crystal	space group	case	functional	remark	relative energy vs. I212121 ordering [meV/atom]
AgGaSSe	Pc	P1 ordering, 50% unlike pairs	AM05	doubtful: it includes the strain energy of another functional's geometry	3.869
GeSSe	Pc	-	PBE+D3(BJ)	doubtful: it includes the strain energy of another functional's geometry	2.919
SiGe	Cm	-	DFT (PBEsol)	-	2.308